Calculated properties

PET-OMat-S (machine-learned potential) predicts that cubic Al₂V₃N (P4₁32, No. 213) has a bulk modulus K of 186 GPa.
EAM (force field) predicts that rhombohedral Cu₃Co₂ (R3̄m, No. 166) has a bulk modulus K of 135 GPa.